{"formula": "Nb₂Te", "sg": "P4/nmm, no. 129", "xc": "rev-vdW-DF2", "atomic volume [A^3/atom]": 21.5}
{"formula": "GeS₂", "sg": "P4₂/nmc, no. 137", "xc": "HSE06+D3", "calculated energy gap [eV]": 2.35, "experiment": "GeS2 (amorphous): optical gap 3.07 eV (298 K, Tauc gap)"}
{"formula": "Cd₂ZnTe₃", "sg": "Cc, no. 9", "xc": "strained cells' levels (r2SCAN, without spin-orbit coupling)", "conduction-band deformation potential [eV]": 5.9}
{"formula": "Pt7CdSi2", "sg": "I4/mmm", "xc": "r2SCAN", "atomic volume [A^3/atom]": 15.7}
{"formula": "LiMgVO₄", "sg": "Cmcm, no. 63", "xc": "LDA", "magnetization M [Bohr magnetons per atom]": 0.00}
{"formula": "Hf₂Sb₃Te", "sg": "Pnnm, no. 58", "xc": "r2SCAN+rVV10", "mean interband contribution to Im ε between 800 and 2500 nm": 31.5, "volume-normalized absorption cross-section of a small spherical particle in water, averaged over λ = 700–1350 nm [μm² per μm³]": 4.71, "volume-normalized absorption cross-section of a small spherical particle in water, averaged over λ = 400–700 nm [μm² per μm³]": 10.4}
{"formula": "Tb₃GaO₆", "sg": "Cmc2₁, no. 36", "xc": "r2SCAN", "maximum directional lattice thermal conductivity at 300 K from the Boltzmann transport equation with r2SCAN [W/(m·K)]": 7.21}
{"formula": "Ca4Ta2O9", "sg": "P-3c1", "xc": "HSE06", "calculated smallest direct gap [eV]": 6.29}
{"formula": "Ti₄SiN₂", "sg": "Cmcm, no. 63", "xc": "PBEsol", "electron-phonon-coupling-weighted log-average phonon energy [meV]": 32.1, "defect-free London length λ_L [nm]": 73, "intrinsic coherence length ξ_0 [nm]": 1501, "twice the first moment of the Eliashberg function α²F(ω) [meV²]": 570}
{"formula": "Ba₃Au₄Sn₄ (114)", "sg": "Immm, no. 71", "xc": "r2SCAN", "work function φ [eV]": 3.43}
{"formula": "NaLaNb₄O₁₂", "sg": "I4/mmm, no. 139", "xc": "DD-RSH-CAM with spin-orbit coupling", "calculated energy gap [eV]": 3.74}
{"formula": "RbSc₃Te₄", "sg": "P6₃/mmc, no. 194", "xc": "r2SCAN+rVV10", "heat of formation [eV/atom]": -1.38}
{"formula": "Sc4Ni3Al16", "sg": "P4/mmm", "xc": "r2SCAN, for the best-conducting or the mean polarisation", "remark": "above a zero of ε1 at 0.55 eV that is too damped to count", "lowest plasmon energy (best-conducting or mean polarization) [eV]": 15.88}
{"formula": "Sr₃Cu₄", "sg": "Cmcm, no. 63", "xc": "r2SCAN", "heat of formation [eV/atom]": 0.00}
{"formula": "Zr4CuAl", "sg": "P-6m2", "xc": "r2SCAN", "color coordinate difference a* − b*": -2.1}
{"formula": "B₈O", "sg": "Cm, no. 8", "xc": "r2SCAN", "calculated energy gap [eV]": 2.45}
{"formula": "Ca₂Hf₇O₁₆", "sg": "R-3, no. 148", "xc": "r2SCAN", "remark": "without LO-TO splitting", "highest phonon wavenumber at q = 0 (without LO–TO splitting) [1/cm]": 799}
{"formula": "SrSb2O(BO3)2", "sg": "P63/m", "xc": "r2SCAN+rVV10", "bulk modulus [GPa]": 55}
{"formula": "Tm2O2(CN2)", "sg": "P-3m1", "xc": "r2SCAN", "G [GPa]": 30, "Young modulus [GPa]": 83}
{"formula": "SnMoO₄", "sg": "I4₁md, no. 109", "xc": "HSEsol", "largest local moment [μB]": 1.09, "volume magnetization μ_0M [T]": 0.34, "ferromagnetic stabilization energy relative to the lowest competing magnetic order [meV per magnetic atom]": 5}
{"formula": "Sc₂Ti₂O₇", "sg": "Fd-3m, no. 227", "xc": "r2SCAN", "calculated energy gap [eV]": 2.80}
{"formula": "Tb₄Se₅", "sg": "I4/m, no. 87", "xc": "r2SCAN+rVV10", "heat of formation [eV/atom]": -2.17}
{"formula": "MgCdZn₂O₄", "sg": "Pc, no. 7", "case": "temperature: 300", "xc": "r2SCAN", "c-axis lattice thermal conductivity at 300 K from the Boltzmann transport equation with r2SCAN [W/(m·K)]": 12.65}
{"formula": "BaTm2O4", "sg": "Cmcm", "xc": "DD-r2SCANH", "remark": "4f levels left out", "DD-r²SCANH direct–fundamental gap difference E_g,dir − E_g [eV]": 0.03}
{"formula": "SmPtGe (101)", "sg": "Pnma, no. 62", "xc": "r2SCAN", "specific surface energy [J m-2]": 1.07}
{"formula": "LaIn₃", "sg": "Pm-3m, no. 221", "xc": "r2SCAN", "atomic volume [A^3/atom]": 27.1}
{"formula": "Ba3LaO4", "sg": "C2/m", "xc": "r2SCAN", "atomic volume [A^3/atom]": 20.2}
{"formula": "Zn3BeTe4", "sg": "P-43m", "xc": "a photodiode's simulation (drift-diffusion, with HSE06's gap and AMSET on r2SCAN's bands)", "PD bandwidth [GHz]": 7.27, "bandwidth-efficiency product [GHz]": 7.27, "saturation photocurrent per unit area [A/cm²]": 450.2, "quantum efficiency under 355 nm illumination [%]": 100}
{"formula": "TiSn₂O₄", "sg": "P4₂/mbc, no. 135", "case": "temperature: 300", "xc": "HSE06", "lattice thermal conductivity along the most conductive direction at 300 K from the Boltzmann transport equation with HSE06 [W/(m·K)]": 4.55, "average lattice thermal conductivity without isotope scattering at 300 K from the Boltzmann transport equation using HSE06 [W/(m·K)]": 2.49, "relative weight of the four-phonon channel in the scattering of phonons that carry heat, from HSE06-based Boltzmann transport at 300 K [%]": 15.8, "HSE06 BTE mean free path Λ_50 at 50% thermal conductivity accumulation at 300 K [nm]": 11.0, "a-axis lattice thermal conductivity at 300 K (BTE, HSE06) [W/(m·K)]": 1.42, "κ_L along b at 300 K (BTE, HSE06) [W/(m·K)]": 1.42}
{"formula": "InSeBr", "sg": "P2₁/c, no. 14", "xc": "HSE06", "optical birefringence at a wavelength of 248 nm based on the HSE06 electronic structure": 0.590, "n(248 nm, HSE06)": 2.97}
{"formula": "Ca₂Pt₂Cu", "sg": "Immm, no. 71", "xc": "r2SCAN", "G [GPa]": 38, "Young modulus [GPa]": 100}
{"formula": "hexagonal close-packed Pd", "xc": "r2SCAN", "heat of formation [eV/atom]": 0.03}